First-principles data

DFT (LDA) run on CaY₂C₆ (space group C2/m), compare: mixture finished: V_LDA = 13.46 Å^3/atom, E_f (LDA) = -0.132 eV atom⁻¹
DFT (r2SCAN) run on Al4B6O15 (space group R3) finished: high-frequency dielectric constant ε∞ = 2.58, lowest zone-center optical phonon frequency = 172 cm-1, ω_max(Γ) with LO–TO splitting = 1499 cm-1
hybrid DFT (HSE06) run on Tl2MoO4 (space group C2) finished: computed min. direct gap = 4.07 eV
r2SCAN+rVV10 run on SrCu₂Ga (space group R3̄m) finished: current spin polarization (I_maj − I_min)/(I_maj + I_min) = 0.0 %, RMS Fermi velocity vF,rms = 7.49 10⁵ m/s, ħω_p (minimum over directions) = 2.43 eV, ρλ = 12.4 10⁻¹⁶ Ω m², resistivity × electron MFP, best axis = 9.1 10⁻¹⁶ Ω m², resistivity scaling figure of merit ρ0 × λ (worst axis) = 46.0 10⁻¹⁶ Ω m²
r2SCAN+rVV10 run on CsBrCl₄ (space group P1̄) finished: ΔEf = -0.95 eV atom⁻¹
optB86b-vdW run on cubic BaF2 (space group Fm-3m) finished: D_calc = 4.93 g cm⁻³; vs observed: density = 4.893 g/cm³ (cubic, 298 K)
r2SCAN+rVV10 run on Ag3I2Cl (space group Imm2) finished: magnetic moment per atom = 0.00 μB per atom
a learned potential, Reuss's bound at 300 K, on a structure that the potential relaxed and DFT didn't run on Li₃PdAg₂ (space group P3̄m1) finished: Reuss bulk modulus at 300 K from a machine-learning interatomic potential = 49.4 GPa